Calculated properties

Formula; Case; Theory; Remark; Quadrupole coupling C_Q of ¹⁷O [MHz]
amorphous InGaZnO4 of low density (4.75 g/cm³); "O atom (bonded to 2 In, 1 Ga and 1 Zn; 2.87 Å from the defect) at an O vacancy (charge +2; the missing O was bonded to 1 In, 1 Ga and 1 Zn; nearest metals Ga at 2.1 Å, In at 2.5 Å, Zn at 2.5 Å, In at 3.3 Å and Ga at 3.4 Å)"; LAK on r2SCAN geometries; "such values missed their lab check; a learned potential made the glass"; 3.41